Computed values

* hydrogenated amorphous silicon carbonitride (SiCN:H) with 39% H (modelled as Si36N22C28H54), reaction Si-N + NH3 → Si-NH2 + H-N of one molecule with one Si-N bond, at one 1.72 Å bond picked as typical, with the attacked Si bonded to 3 N and 1 C, and the leaving N to 1 H and 2 Si at angles of 118° and 128° to the bond, with the molecule beside it, before it reacts: r²SCAN+rVV10 (remark: the glass is a bond-switching model) Bader charge on Si at the site of attack 3.05 e, leaving N Bader charge -1.97 e, partial charge (Bader) on the molecule's N -1.18 e, AIM charge on the hydrogen atom being transferred 0.40 e
* amorphous Si2N2O, reaction Si-O + HF → Si-F + H-O of one molecule with one Si-O bond, at one 1.68 Å bond picked for a low product, with the attacked Si bonded to 3 O and 1 N, and the leaving O to 2 Si at an angle of 89° to the bond, in the product: r²SCAN+rVV10 (remark: a learned potential made the glass; other bonds change too; the molecule splits at another bond first) Bader charge on Si at the site of attack 3.22 e, leaving O Bader charge -1.51 e, partial charge (Bader) on the molecule's F -0.87 e, AIM charge on the hydrogen atom being transferred 0.67 e
* organosilicate glass (SiCOH) in porous form (methyl:Si = 2:3, cell formula Si27C18O45H54), reaction Si-CH3 + H2 → Si-H + CH4 of one molecule with one Si-CH3 bond, at one 1.83 Å bond picked for a low product, with the attacked Si bonded to 3 O and 1 C, and the leaving C to 3 H and 1 Si at angles of 110°, 110° and 111° to the bond, at the transition state: r²SCAN+rVV10 (remark: the glass is a bond-switching model; other bonds change too) Bader charge on Si at the site of attack 3.20 e, leaving C Bader charge -0.56 e, Bader charge of the molecule's attacking hydrogen -0.52 e, AIM charge on the hydrogen atom being transferred 0.12 e
* hydrogen-free silicon oxycarbide glass with 9 atomic percent carbon (simulated as Si42C10O64), reaction Si-C + NH3 → Si-NH2 + H-C of one molecule with one Si-C bond, at one 1.89 Å bond picked as typical, with the attacked Si bonded to 3 O and 1 C, and the leaving C to 4 Si at angles of 107°, 114° and 117° to the bond, before the molecule comes: r²SCAN+rVV10 (remark: the glass is a bond-switching model) Bader charge on Si at the site of attack 3.14 e, leaving C Bader charge -2.74 e
* a-SiCN:H (21 at.% H, Si46N32C26H28), reaction Si-N + HF → Si-F + H-N of one molecule with one Si-N bond, at one 1.79 Å bond picked as typical, with the attacked Si bonded to 3 N and 1 C, and the leaving N to 3 Si at angles of 116° and 120° to the bond, in the product: r²SCAN+rVV10 (remark: the glass is a bond-switching model; the attacked bond doesn't fully break) Bader charge on Si at the site of attack 3.04 e, leaving N Bader charge -2.04 e, partial charge (Bader) on the molecule's F -0.88 e, AIM charge on the hydrogen atom being transferred 0.46 e
* PSG with a cation fraction P/(P + Si) of 1/9 (model Si32P4O74), reaction Si-O + HF → Si-F + H-O of one molecule with one Si-O bond, at one 1.63 Å bond picked for a low product, with the attacked Si bonded to 4 O, and the leaving O to 2 Si at an angle of 156° to the bond, with the molecule beside it, before it reacts: r²SCAN+rVV10 (remark: the glass is a bond-switching model) Bader charge on Si at the site of attack 3.26 e, leaving O Bader charge -1.62 e, partial charge (Bader) on the molecule's F -0.79 e, AIM charge on the hydrogen atom being transferred 0.75 e
* amorphous organosilica (SiCOH) with a quarter of its siloxane linkages replaced by Si-CH2-Si (represented by Si32C16O48H32), reaction Si-C + HCl → Si-Cl + H-C of one molecule with one Si-C bond, at one 1.87 Å bond picked for a low transition state, with the attacked Si bonded to 2 O and 2 C, and the leaving C to 2 H and 2 Si at angles of 109°, 110° and 111° to the bond, with the molecule beside it, before it reacts: r²SCAN+rVV10 (remark: the glass is a bond-switching model) Bader charge on Si at the site of attack 3.04 e, leaving C Bader charge -1.44 e, partial charge (Bader) on the molecule's Cl -0.39 e, AIM charge on the hydrogen atom being transferred 0.37 e
* SiOₓ (amorphous, x = 1.75, cell formula Si40O70), reaction Si-O + NH3 → Si-NH2 + H-O of one molecule with one Si-O bond, at one 1.61 Å bond picked as typical, with the attacked Si bonded to 4 O, and the leaving O to 2 Si at an angle of 142° to the bond, at the transition state: r²SCAN+rVV10 (remark: the glass is a bond-switching model) Bader charge on Si at the site of attack 3.22 e, leaving O Bader charge -1.52 e, partial charge (Bader) on the molecule's N -1.59 e, AIM charge on the hydrogen atom being transferred 0.63 e